Calculated properties

Task: estimate the r²SCAN with independent particles and HSE06's gap result for Hg7 O36 Sr5 Ti12 in Immm.
Answer: independent-particle electronic dielectric constant 6.00, Abbe no. 12.8, polarization anisotropy of the absorption onset 0.26 eV and maximum theoretical power conversion efficiency (PCE) of a solar absorber layer 500 nm thick 2.6 %

Task: estimate the r²SCAN with independent particles and HSE06's gap result for zinc diselenite (ZnSe2O5) in Pbcn.
Answer: independent-particle electronic dielectric constant 3.92, Abbe no. 27.8, polarization anisotropy of the absorption onset 0.21 eV and absorption coefficient at 589 nm 0.00 per μm

Task: estimate the r²SCAN with independent particles and HSE06's gap result for B1 F5 In2 in P-1.
Answer: independent-particle electronic dielectric constant 3.80, polarization anisotropy of the absorption onset 0.90 eV, maximum theoretical power conversion efficiency (PCE) of a solar absorber layer 500 nm thick 8.5 % and absorption coefficient at 589 nm 0.00 per μm

Q: What does r²SCAN+rVV10 with independent particles and HSE06's gap give for Ag1 As2 Ga3 Se2 in P-4m2?
A: The independent-particle electronic dielectric constant is 8.94, the polarization anisotropy of the absorption onset is 0.53 eV, the maximum theoretical power conversion efficiency (PCE) of a solar absorber layer 500 nm thick is 28.8 % and the absorption coefficient at 589 nm is 8.60 per μm.